First-principles data

crystal & method & remark & result \\
\hline
Im-3m W(110) on F-43m HoAuSn(110) & r2SCAN+rVV10 & this method failed a lab check: work of separation & ideal work of separation (W$_{sep}$) 3.15 J m⁻² \\
C2/m ZnV2O6(10-1) on I41/a BaAu2O4(112) & r2SCAN+rVV10 & - & shortest interatomic distance across the interface 1.74 Å \\
film of InP (110) (F$\bar{4}$3m) on Ba$_2$ZnO$_3$ (010) (C2/c) & r2SCAN+rVV10 with HSE06 band edges & - & barrier height for holes going from the film to the substrate 0.197 eV; barrier height for electrons going from the substrate to the film -2.89 eV \\
bilayer of PdSe$_2$ & r2SCAN+rVV10 & this method failed a lab check: work of separation & work of adhesion (W$_{ad}$) 0.414 J m⁻² \\